Computed values

When B at a vacancy trap on the Si sublattice of niobium disilicide (P6_222) (B next to 7 Si and 5 Nb, including the vacancy's formation, B taken from α-rhombohedral B, removed Si referred to the pure element) is calculated with RPBE on rescaled r2SCAN geometries (remark: not checked against measurements), the solution energy without ZPE correction is 1.61 eV.

When the dissociation of adsorbed HCOOH into adsorbed HCOO and H on C2H5-precovered Ru(10-15) (5.9 C2H5 per nm²) (1.35 nm² cell) is calculated with harmonic transition-state theory on optB88-vdW//rev-vdW-DF2 (remark: the same calculation in rev-vdW-DF2 missed its lab check on clean surfaces' barriers; the layer rearranges into a higher form than its reference, and a lower one may exist; the layer has a lower arrangement that the search missed; the search may have missed a lower arrangement of the layer), the decadic logarithm of the forward rate coefficient in s⁻¹ at 200 °C is 12.1, the decadic logarithm of the forward rate coefficient in s⁻¹ at 300 °C is 12.3 and the decadic logarithm of the forward rate coefficient in s⁻¹ at 400 °C is 12.4.

When Zn-doped Si3Ge (P-4m2, 2.08% of Si sites substituted, 7.5×10²⁰ cm⁻³) (ordered alloy, periodic array of neutral dopants, site beside 2 Si and 2 Ge, at the undoped r2SCAN lattice, site symmetry mm2, no spin-orbit coupling) is calculated with TASK on r2SCAN geometries (remark: not checked against measurements; another form is close in energy, and other methods may prefer it), the E_C at 0.33 of ΓZ minus E_CBM (undoped host) is 0.254 eV and the doping-induced change in the separation from the CB minimum of the conduction valley at 0.33 along Γ→Z is 0.007 eV.

We ran LAK on r2SCAN geometries on a Ga atom (bonded to 4 O; 2.86 Å from the defect) at an O vacancy with one H 3.9 Å away (charge +1; as H on metal; the missing O was bonded to 3 Ga; the metals nearest to the vacant site are Ga at 1.8 Å, Ga at 2.1 Å, Ga at 2.4 Å, Ga at 2.9 Å and Ga at 3.2 Å) in amorphous ternary oxide containing gallium and zinc in a mole ratio of 5 to 1 (remark: such values missed their lab check; a learned potential made the glass) and found that its ⁷¹Ga quadrupole coupling C_Q (eQV_zz/h) is -19.2 MHz.

We ran RPBE on rescaled r2SCAN geometries on P at a vacancy trap on the O sublattice of iridium oxide (P4_2/mnm) (P next to 3 Ir and 1 O) (remark: not checked against measurements) and found that its binding energy of interstitial phosphorus to the vacancy excluding ZPE (positive for attraction) is 2.74 eV and its zero-point-corrected vacancy binding energy E_bind of interstitial P (ZPE from r2SCAN, positive when binding is favorable) is 2.77 eV.

We ran RPBE on rescaled r2SCAN geometries on a freestanding 3.89 nm (010) film of hafnium disilicide (Cmcm) (26 atomic layers, both faces Si-terminated and cut 2.10 Å above the next Hf layer) (remark: not checked against measurements) and found that its E − E_bulk per atom (0 K, μ of excess atoms set to that of diamond-cubic Si) is 0.085 eV/atom and its excess energy normalized by nominal surface area (T = 0 K, extra atoms referred to diamond-phase Si) is 1.61 J/m^2.

When wurtzite CdSe (P63mc) with Cl on 1.39% of the Se sites (2.4×10²⁰ cm⁻³) (periodic array of neutral dopants, at the undoped r2SCAN+rVV10 lattice, no spin-orbit coupling) is calculated with TASK on r2SCAN geometries (remark: not checked against measurements), the Fermi energy measured from the bottom of the conduction band for rigid filling of the undoped host bands with as many electrons is 0.683 eV and the rigid-band density of states at the Fermi level of the undoped host at the same electron concentration is 7.1e+20 per eV per cm³.

When a tetragonal P4mm PbZr0.5Ti0.5O3(001) slab between two Co-terminated CoAl(001) contacts held at the same potential (16 cation planes thick, ending in (Zr,Ti)O2 below and PbO above, ordered alloy, CsCl-type CoAl strained to fit the film, abrupt single-domain model, polarized away from the top interface) is calculated with LDA on r2SCAN+rVV10 geometries (remark: the same calculation in HSE06 missed its lab check; sensitive to spin; a band edge is near the Fermi level in r2SCAN+rVV10, so carriers may spill into the film), the electron Schottky barrier height with polarization pointing away from the interface is 1.25 eV, the n-type SBH (polarization into the interface) is 0.00 eV, the E_F − E_V at the interface that the polarisation points away from is 1.11 eV and the hole injection barrier at the electrode to which the polarization points is 2.35 eV.

We ran RPBE//rev-vdW-DF2 on CHC(C)CHCHC adsorbed on the Al-terminated Ni2Al3(10-11) surface (remark: the same calculation in rev-vdW-DF2 missed its lab check) and found that its formation energy relative to CH4(g) and H2(g) is 8.72 eV.

When one Xe atom in hydrogenated amorphous silicon (a-Si:H) containing 10% hydrogen (H12Si108 supercell) is calculated with r2SCAN+rVV10 (remark: not checked against measurements; a learned potential made the glass), the energy of solution at the energetically preferred site (w.r.t. the free gas, negative means bound, median of 5 model cells) is 0.41 eV and the E_sol + ΔZPE (lowest-energy site, free-gas reference, negative if bound, median of 5 cells) is 0.43 eV.

When a Mo atom (in ClMoO2; bonded to 2 O and Cl, and to O and Mo of the surface) of the adsorbed product of the step MoO2Cl2 → MoO2Cl* + Cl* on Mo(110)-(2×1) with 0.5 ML of O in threefold hollow sites (coverage 0.89 per nm²) is calculated with r2SCAN ΔSCF on r2SCAN+rVV10 geometries (remark: its lab check passed, but had no case like this; the product may have lower forms; less sure for a transition metal in a compound), the Mo 3d5/2 core-level binding energy (CLBE, Fermi-level reference, aligned to one measured peak) is 229.53 eV, the Mo 3d5/2 CLS relative to the substrate component is 1.63 eV, the initial-state contribution to the Mo 3d5/2 core-level shift relative to the substrate peak is 1.89 eV and the final-state contribution to the Mo 3d5/2 core-level shift relative to the substrate peak is -0.26 eV.

When zirconium-site cadmium in monoclinic zirconium dioxide (P2_1/c) (charge -1, spin 1/2, about C1 symmetry, nucleus: O with 3 Zr at 2.08 to 2.17 Å and 1 O at 2.39 Å, 2.39 Å from the atom with the most spin) is calculated with DD-PBE0 on HSE06 geometries (remark: this charge is never the stable one), the isotropic ¹⁷O hyperfine constant A_iso is -31.6 MHz, the uniaxial hyperfine constant b of the oxygen-17 nucleus (A∥ = a + 2b) is -32.2 MHz, the oxygen-17 quadrupole coupling constant (QCC) is -2.77 MHz and the Voronoi spin population of the atom is 0.195 electrons.

When a chromium interstitial defect in α-bismuth(III) selenide is calculated with r2SCAN+rVV10 with HSE06 band edges (remark: a lower state may be missing; a further charge may be stable; this method missed its lab check), the highest stable charge state is 3 e and the lowest stable defect charge state is 0.00 e.

When an O atom (bonded to H and C; donating an H bond to O) of intact adsorbed HCOOH on bare wurtzite ZnO(10-10) (coverage 0.75 per nm²) is calculated with r2SCAN on r2SCAN+rVV10 geometries (remark: at best metastable, as a reacted form is lower), the ground-state q_Bader(O) is -1.18 e, the Q_Bader of O (final state, incl. core-hole charge) is -0.93 e and the adsorbate's uptake of Bader electrons in response to core ionisation (overstates the charge transfer) is 0.32.

When (100) cleavage with Fe replacing Ti atoms at the fracture plane in titanium nitride (Fm-3m) (2.79 Fe per nm² or 1 per 4 primitive cells of the plane, neutral cell, cut between atomic planes 2.12 Å apart, with Ti and N outermost on both sides) is calculated with RPBE on rescaled r2SCAN geometries (remark: not checked against measurements), the change in rigid work of separation per Fe atom relative to the pure crystal is -0.24 eV, the peak cohesive stress in unrelaxed cleavage, approximated by the stress at r2SCAN's peak-stress opening is 25.9 GPa and the relative change in cohesive strength vs. the pure crystal (estimated at the r2SCAN peak-stress separation) is -4.0 %.

We ran r²SCAN on an O atom (bonded to 2 In and 2 Zn; 2.91 Å from the defect) at interstitial H (charge -1; as a hydroxyl; nearest metals Zn at 2.4 Å, Zn at 2.5 Å, Zn at 2.5 Å, Zn at 2.6 Å and In at 3.0 Å) in amorphous ternary oxide containing indium and zinc in a mole ratio of 2 to 1 (remark: such values missed their lab check; a learned potential made the glass; it may ionize in a larger cell; metals trap two of the electrons, and in HSE06 such forms are almost never as stable as charge +1) and found that its ¹⁷O quadrupolar coupling constant C_Q is -2.50 MHz and its electric-field-gradient (EFG) asymmetry η is 0.52.

We ran rev-vdW-DF2 on r2SCAN+rVV10 geometries on the reaction La-O + CH3OH → La-OCH3 + H-O of one molecule with one La-O bond in La2O3 (amorphous) (at one 2.41 Å bond picked as typical, with the attacked La bonded to 6 O, and the leaving O to 4 La at angles of 95°, 98° and 110° to the bond) (remark: the same calculation in r2SCAN+rVV10 missed its lab check on reaction energies; a learned potential made the glass; other bonds change too; the search is unsure in glasses with a metal; the molecule falls apart with no barrier; the attacked bond doesn't fully break; the search may have missed a lower form) and found that its reaction energy ΔE referenced to the isolated molecule and the bare glass, negative if favorable is 0.81 eV.

When a Zn atom (bonded to 4 O; 3.53 Å from the defect) (the higher in shift of 2 such) at an O vacancy holding one H (charge -1; as H on metal; the missing O was bonded to 2 Ga and 1 Zn; nearest metals Ga at 1.7 Å, Ga at 2.0 Å, Zn at 2.2 Å, Ga at 3.6 Å and Ga at 3.6 Å) in amorphous ternary oxide containing gallium and zinc in a mole ratio of 1 to 1 is calculated with r²SCAN (remark: not checked against measurements; a learned potential made the glass; metals trap two of the electrons; without the cell's charged background, about 0.2 eV higher per unit of positive charge; with the core hole its sign may differ), the Zn 1s binding energy shift without final-state effects, relative to the Zn average in the defect-free film is -0.29 eV and the initial-state Zn 1s core-level binding energy shift relative to the same atom in the defect-free structure is -0.06 eV.

We ran ωB97X-D3(BJ) on the product complex of the gas-phase ligand exchange TaH2Cl3 + AlH3 → TaH3Cl2 + AlH2Cl (singlet) and found that its Ta-Cl bond length (bond that breaks during the reaction) is 4.25 Å, its Mayer bond order (MBO) of the Ta–Cl bond cleaved during the reaction is 0.00, its Al-H bond length (bond that breaks during the reaction) is 1.70 Å, its Mayer bond order (MBO) of the Al–H bond cleaved during the reaction is 0.43, its r(Ta–H) for the bond made in the reaction is 1.89 Å and its Mayer bond order of the new Ta–H bond made by the reaction is 0.50.

We ran RPBE//rev-vdW-DF2 on Si2Cl6 on the Co/Si-terminated (100) surface of CoSi at an initial Cl coverage of 6.8 atoms nm⁻² (1.17 nm² cell) (remark: the same calculation in rev-vdW-DF2 missed its lab check on clean surfaces) and found that its ΔE_ads (negative for stable adsorption) is 0.37 eV.

We ran HSE06 on r2SCAN geometries on an O atom (neighbours Zn at 1.90 Å (which has 4 O), Zn at 1.92 Å (4 O), Zn at 2.02 Å (5 O), Zn at 2.16 Å (5 O); 3.2 Å from the defect) at interstitial H (charge -1; as H on metal; nearest metals Zn at 1.7 Å, Ga at 1.7 Å, Ga at 3.2 Å, Ga at 3.3 Å and Ga at 3.4 Å) in amorphous ternary oxide containing gallium and zinc in a mole ratio of 2 to 1 (remark: such values missed their lab check; a learned potential made the glass; usually not the lowest form at this charge; includes a lasting rearrangement of the glass) and found that its ¹⁷O quadrupolar coupling constant C_Q is 2.47 MHz and its electric-field-gradient (EFG) asymmetry η is 0.22.

We ran LAK on r2SCAN geometries on a Zn atom (with a share of the trapped electrons; neighbours O at 1.95, 2.00 and 2.15 Å; nearest metal In at 2.72 Å; 1.75 Å from the defect) at an O vacancy (charge 0; the missing O was bonded to 2 In and 2 Zn; nearest metals In at 1.5 Å, Zn at 1.8 Å, Zn at 2.2 Å, Ga at 3.0 Å and In at 3.1 Å) in amorphous In-Ga-Zn oxide (In:Ga:Zn = 1:1:4) (remark: such values missed their lab check; a learned potential made the glass) and found that its QCC C_Q for Zn-67 is 17.5 MHz and its electric-field-gradient (EFG) asymmetry η is 0.04.

When the surface reaction Si3H8* → SiH3SiH2SiH2* + H* over NiSi(111) (Ni/Si termination) at an iPr-dad coverage of 0.6 per nm² (1.54 nm² cell, iPr-dad: 1,4-diisopropyl-1,4-diazabutadiene) is calculated with harmonic transition-state theory on optB88-vdW//rev-vdW-DF2 (remark: the same calculation in rev-vdW-DF2 missed its lab check on clean surfaces' barriers; getting through the layer probably has a higher barrier; no saddle, as the path falls straight to the products), the log10 k_b (s⁻¹ per site, unit coverages) at 300 °C is 2.3 and the log10 of the reactive sticking probability at 300 °C, assuming no blocking by the layer is 0.0.

We ran DD-PBE0 on HSE06 geometries on Ca on Al's site next to Zn on Al's site in wurtzite AlN (P63mc) (charge +1, spin 3/2, about Cs symmetry, nucleus: Al with 4 N at 1.85 to 1.95 Å, 1.95 Å from the atom with the most spin, mean of 2 alike) (remark: a state with opposed spins is lower; the ground state is unsure) and found that its ²⁷Al quadrupolar coupling constant is 10.7 MHz and its Voronoi spin population of the atom is -0.001 electrons.

We ran transition-state theory with Eckart tunneling on r2SCAN-D4//ωB97X-D3(BJ) on Ga(C2H5)3 + HBr → Ga(C2H5)2Br + C2H6 (gas-phase protonolysis) (remark: the same calculation in ωB97M-V missed its lab check on rates) and found that its log₁₀[k_∞(100 °C)/(cm³ molec⁻¹ s⁻¹)] is -11.9, its log₁₀[k_∞(200 °C)/(cm³ molec⁻¹ s⁻¹)] is -12.2, its log₁₀[k_∞(300 °C)/(cm³ molec⁻¹ s⁻¹)] is -12.4 and its log₁₀[k_∞(400 °C)/(cm³ molec⁻¹ s⁻¹)] is -12.5.

When a surface Ti atom (bonded to 8 Si, and to Cl and P of the adsorbate; 0.1 Å above the adsorbate-free surface's top heavy atom) beside reacted PCl3 (split into P (on Si and Ti) and 3 × Cl (on Ti)) on pristine C54 TiSi2(001) (coverage 0.64 per nm²) is calculated with r2SCAN+rVV10 (remark: the thin slab distorts; the surface is metastable, as it has a lower form; other products may be lower), the shortest Ti-Si bond distance is 2.66 Å, the longest Ti-Si bond distance is 3.08 Å, the titanium–chlorine bond distance to the adsorbate is 2.33 Å and the titanium–phosphorus bond distance to the adsorbate is 2.88 Å.

We ran LAK on r2SCAN geometries on AlSb:Te (F-43m, [Te] = 1.1×10²¹ cm⁻³, 6.25% of the Sb sublattice) (periodic array of neutral dopants, at the undoped r2SCAN+rVV10 lattice, no spin-orbit coupling) (remark: not checked against measurements; the sampled k-points may miss some valleys) and found that its E_F − E_C is 0.240 eV.

When SiH4 adsorbed on a silicon-terminated Mo3Si(110) slab precovered with 6.7 iodine atoms per nm² (1.35 nm² cell) is calculated with rev-vdW-DF2 (remark: this method missed its lab check on clean surfaces; an adsorbed state may be short-lived; it binds differently on the clean surface), the change in adsorption energy relative to the clean surface (positive = weaker binding) is 1.21 eV.

We ran HSE on a defect pair of nitrogen-site phosphorus and gallium-site iron in wurtzite gallium nitride (in its lowest form at each charge) (remark: not checked against measurements) and found that its lowest eigenvalue of the elastic dipole tensor in charge state 0 (positive for lattice expansion) is 16.7 eV, its intermediate eigenvalue of the elastic dipole tensor in charge state 0 (positive for lattice expansion) is 19.0 eV and its largest principal value of the elastic dipole tensor in charge state 0 (positive for lattice expansion) is 19.0 eV.

We ran r2SCAN ΔSCF on r2SCAN+rVV10 geometries on an N atom (in C4H13N2OSn; bonded to 2 C and Sn) of the adsorbed product of the step O-Sn(NMe2)3* + H2O → O-Sn(NMe2)2(OH)* + HNMe2 (earlier: Sn(NMe2)4 binds at O-H and loses NMe2 as HNMe2) on hydroxyl-terminated beta-Ga2O3 (010) surface carrying 5.8 OH/nm² at terminal sites and 5.8 OH/nm² at bridging sites (coverage 0.73 per nm²) (remark: not checked against measurements; the product may have lower forms) and found that its N 1s BE shift vs. N bonded to 2 C and Sn in Sn(NMe2)4(g) is -0.28 eV, its N 1s BE shift (initial-state only, vs. N bound to 2 C and Sn in TDMASn gas) is 0.48 eV and its relaxation contribution to the N 1s BE shift relative to N bonded to 2 C and Sn in the free Sn(NMe2)4 molecule is -0.76 eV.

When an added O atom (bonded to 4 Ti at 2.01 to 2.31 Å; 0.3 Å into the electrode from the electrode's outer plane) at O on N's site (0.3 Å into the electrode from the electrode's outer plane) in a stack of monoclinic HfO2(010) between TiN(001) electrodes with 7.5 more O per nm² is calculated with r2SCAN ΔSCF (remark: atoms' shifts narrowly missed their lab check; one small model of the interface), the O 1s core-electron binding energy (CEBE) from the Fermi level, with one-line calibration to experiment is 530.19 eV.

When ligand substitution in water (C2O4²⁻ + [Rh(H2O)6]³⁺ ⇌ [Rh(C2O4)(H2O)4]⁺ + 2 H2O) (ligand, in any protonation state: oxalate) is calculated with ωB97M-V/SMD//B3LYP-D4 with 12 explicit outer waters (remark: this method missed its lab check; the method's mean absolute error on like measurements is 2.5 log units), the log stability constant (log₁₀ K) at 25 °C is 14.8 and the standard reaction free energy ΔG° at 25 °C is -84.3 kJ/mol.